compound  space group  system  method  remark  result
MgTiCu4In2  P4/mmm  neutral indium antisite on the copper site, supercell size: 32 atoms, reference: pure elements  HSE06  doubtful: it includes the strain energy of another functional's geometry  E_f 1.3 eV
rock salt CaO  -  calcium-site gold, 1 out of 16  LDA  -  total spin magnetic moment of the cell 0.999 μ_B; maximum atom-resolved spin moment 0.398 μ_B
ordered GaSe0.75S0.25  C2/m  -  rVV10  -  effective mass of electrons 0.10 mₑ
ordered MoS0.5Te1.5  P-6m2  molybdenum-site iron (site 1 of 3), 1 out of 12  BEEF-vdW  -  energy of substitution 2.5 eV